DFT results

crystal; space group; case; functional; result
2H-LiNbS2; P63/mmc; -; G₀W₀@r2SCAN, with spin-orbit coupling where it matters, averaged at 300 K, over all directions; average electron effective mass (G0W0) 0.61 m_0
ZrSnSe3; R-3; start: r²SCAN, carriers: electrons; G₀W₀@r2SCAN, with spin-orbit coupling where it matters, averaged at 300 K, over all directions; average electron effective mass (G0W0) 0.64 m_0
K₂TaNbO₆; R3m, rhombohedral; -; G₀W₀@r2SCAN, with spin-orbit coupling where it matters, averaged at 300 K, over all directions; average electron effective mass (G0W0) 0.92 m_0
Li₄HgP₂; Cc, monoclinic; start: r²SCAN, carriers: electrons; G₀W₀@r2SCAN, with spin-orbit coupling where it matters, averaged at 300 K, over all directions; average electron effective mass (G0W0) 0.40 m_0
TlYS₄; I4/mcm, tetragonal; -; G₀W₀@r2SCAN, with spin-orbit coupling where it matters, averaged at 300 K, over all directions; average electron effective mass (G0W0) 0.53 m_0
K₂BiNbO₆; Fm3̄m, cubic; -; G₀W₀@r2SCAN, with spin-orbit coupling where it matters, averaged at 300 K, over all directions; average electron effective mass (G0W0) 0.27 m_0
MgPtS₃; R3̄, rhombohedral; -; G₀W₀@r2SCAN, with spin-orbit coupling where it matters, averaged at 300 K, over all directions; average electron effective mass (G0W0) 1.16 m_0
Na4CdP2; Pmn21; -; G₀W₀@r2SCAN, with spin-orbit coupling where it matters, averaged at 300 K, over all directions; average electron effective mass (G0W0) 0.15 m_0
NaSc₂PS₂; R3̄m, rhombohedral; -; G₀W₀@r2SCAN, with spin-orbit coupling where it matters, averaged at 300 K, over all directions; average electron effective mass (G0W0) 0.55 m_0
V₂O₅; P4/nmm, tetragonal; -; G₀W₀@r2SCAN, with spin-orbit coupling where it matters, averaged at 300 K, over all directions; average electron effective mass (G0W0) 1.75 m_0
Tl₃NbSe₄; I4̄3m, cubic; -; G₀W₀@r2SCAN, with spin-orbit coupling where it matters, averaged at 300 K, over all directions; average electron effective mass (G0W0) 1.59 m_0
ZnNb₄Se₈; F4̄3m, cubic; start: r²SCAN, carriers: electrons; G₀W₀@r2SCAN, with spin-orbit coupling where it matters, averaged at 300 K, over all directions; average electron effective mass (G0W0) 1.85 m_0
PdGeS; P2₁3, cubic; start: r²SCAN, carriers: electrons; G₀W₀@r2SCAN, with spin-orbit coupling where it matters, averaged at 300 K, over all directions; average electron effective mass (G0W0) 1.66 m_0
ScAlCO; P3m1, trigonal; start: r²SCAN, carriers: electrons; G₀W₀@r2SCAN, with spin-orbit coupling where it matters, averaged at 300 K, over all directions; average electron effective mass (G0W0) 0.56 m_0
PtZr₂Se₆; P3̄1m, trigonal; start: r²SCAN, carriers: electrons; G₀W₀@r2SCAN, with spin-orbit coupling where it matters, averaged at 300 K, over all directions; average electron effective mass (G0W0) 1.25 m_0
SrTa₂O₆; Amm2, orthorhombic; -; G₀W₀@r2SCAN, with spin-orbit coupling where it matters, averaged at 300 K, over all directions; average electron effective mass (G0W0) 0.78 m_0
K₈Bi₃Ta₅O₂₄; R3̄m, rhombohedral; -; G₀W₀@r2SCAN, with spin-orbit coupling where it matters, averaged at 300 K, over all directions; average electron effective mass (G0W0) 0.71 m_0
ZnIn₂Ga₂As₄Te; Cm, monoclinic; -; G₀W₀@r2SCAN, with spin-orbit coupling where it matters, averaged at 300 K, over all directions; average electron effective mass (G0W0) 0.06 m_0
LiBeP; P63mc; start: r²SCAN, carriers: both; G₀W₀@r2SCAN, with spin-orbit coupling where it matters, averaged at 300 K, over all directions; "average electron effective mass (G0W0) 0.42 m_0; G₀W₀ mean hole effective mass mh* 0.30 m_0"
Pd₂SnS₆; P3̄m1, trigonal; -; G₀W₀@r2SCAN, with spin-orbit coupling where it matters, averaged at 300 K, over all directions; average electron effective mass (G0W0) 0.68 m_0
WTeI; F-43m; start: r²SCAN, carriers: electrons; G₀W₀@r2SCAN, with spin-orbit coupling where it matters, averaged at 300 K, over all directions; average electron effective mass (G0W0) 1.46 m_0
TlYTe₄; P4/nbm, tetragonal; start: r²SCAN, carriers: electrons; G₀W₀@r2SCAN, with spin-orbit coupling where it matters, averaged at 300 K, over all directions; average electron effective mass (G0W0) 0.33 m_0
PtSiS; Pca21; -; G₀W₀@r2SCAN, with spin-orbit coupling where it matters, averaged at 300 K, over all directions; average electron effective mass (G0W0) 0.31 m_0
Cd₃Ga₂As₂Se₂S; Imm2, orthorhombic; start: r²SCAN, carriers: electrons; G₀W₀@r2SCAN, with spin-orbit coupling where it matters, averaged at 300 K; average electron effective mass (G0W0) 0.09 m_0